AuO (space group P4$_{2}$/mmc) | BLYP | cell volume per atom: 16.4 Å^3/atom
CuAuSc (space group Cmcm) | r2SCAN | average DOS within approximately ±0.2 eV of the Fermi level: 0.487 states/eV per atom | direction-averaged Drude plasma frequency: 4.550 eV | product of resistivity and electron mean free path, averaged over directions: 14.62 10⁻¹⁶ Ω m²
AlCuTe$_{2}$ (space group Pm), at 1 gigapascals | r2SCAN+D3(BJ) | cell volume per atom: 25.2 Å^3/atom
InAg$_{2}$Zr (space group P4mm) | r2SCAN | resistivity–mean free path product in the basal plane: 12.67 10⁻¹⁶ Ω m² | bulk resistivity × MFP, c direction: 12.20 10⁻¹⁶ Ω m²
antiperovskite Mg$_{3}$NBi | PBEsol | C44: 68.17 GPa | VRH Poisson's ratio: 0.201 | polycrystalline longitudinal elastic wave velocity v$_{l}$: 5.162 km/s | shear sound speed (polycrystalline): 3.158 km/s | Debye temperature Θ$_{D}$ from the average sound velocity: 403.9 K
PdBaSb (space group P$\bar{6}$m2) | PET-OMat-S (machine-learned potential) | cell volume per atom: 30.6 Å^3/atom
FeVF$_{6}$ (space group R$\bar{3}$) | PBEsol | E$_{f}$: -2.55 eV atom⁻¹
Ni$_{3}$Zn$_{2}$As (space group R$\bar{3}$m) | MACE-MPA-0 (machine-learned potential) (remark: without LO-TO splitting) | top zone-centre optical mode: 366 cm⁻¹
AlFeMnW (space group F$\bar{4}$3m) | optB88-vdW | cell volume per atom: 12.5 Å^3/atom
Mg$_{2}$SeTe (space group P4/mmm) | MGGAC | effective mass of electrons: 0.27 m₀
FeB-type HfSi, at 2.5 gigapascals | PBEsol | wavenumber of the lowest-lying optical phonon at the Brillouin zone centre (negative if imaginary): 114.9 cm⁻¹
Cu2ZnI4 (space group P-42m) | PBEsol | Debye temperature Θ$_{D}$ from the average sound velocity: 168.0 K
MgYAu2Cd2 (space group P-3m1), +1% biaxial strain in the (0001) plane | PET-MAD-S 1.6 (machine-learned potential) | cell volume per atom: 21.3 Å^3/atom
Au$_{9}$Pd$_{2}$Li (space group P$\bar{3}$m1) | TM | average DOS within approximately ±0.4 eV of the Fermi level: 0.327 states/eV per atom
SnZn$_{2}$Se$_{4}$ (space group I$\bar{4}$), at 6 gigapascals | HSE06 | calculated energy gap: 1.87 eV
Sc$_{2}$Cu$_{2}$S$_{3}$Te (space group C2) | HSE06 (remark: doubtful: it includes the strain energy of another functional's geometry) | E$_{f}$: -1.27 eV atom⁻¹
TiBaS$_{3}$ (space group C2/m), at the lattice parameters of BaHfS$_{3}$ | HSE06 | calculated lowest direct bandgap: 0.922 eV; vs lab value: unstrained TiBaS3 (hexagonal, P63cm): band gap = 0.3 eV (approximate value)
NiCu$_{2}$W (space group I4/mmm) | PBEsol | E$_{f}$: 0.31 eV atom⁻¹
AuInTe2 (space group R3m) | MACE-MPA-0 (machine-learned potential) | wavenumber of the lowest-lying optical phonon at the Brillouin zone centre (negative if imaginary): 22.23 cm⁻¹
Hf2V3Pt (space group R-3m), -0.75% uniaxial strain along [0001] | OFR2 | cell volume per atom: 16.0 Å^3/atom
Ca2AgPt3 (space group R-3m) | SCAN+rVV10 | E$_{f}$: -0.89 eV atom⁻¹
B$_{3}$P$_{2}$Sb (space group Imm2) | HSE06 | calculated energy gap: 1.19 eV
GeSiO$_{4}$ (space group Cmmm), +1.6% (010) biaxial strain | r2SCAN | longest center-to-vertex distance in the Si coordination polyhedron: 1.826 angstrom | ε$_{zz}$ (z normal to the (010) plane): -0.421 %
Mg$_{2}$Hg$_{2}$Se$_{3}$Te (space group P$\bar{4}$m2), +1.6% (100) biaxial strain, out-of-plane dimension fixed | LDA (remark: doubtful: differences from other cells or methods may come from unequal k-meshes, smearings or other settings) | wavenumber of the lowest-lying optical phonon at the Brillouin zone centre (negative if imaginary): 20.41 cm⁻¹